When trigonal CHfN2V2 in P3m1 is calculated with MACE-MPA-0 (machine-learned potential), the minimum optical phonon frequency ω_min at the Γ point (imaginary modes negative) is 119.8 cm-1.
We ran PBE+U on Mn2BO4 in P21/c and found that its maximum site-projected spin moment is 4.600 μ_B.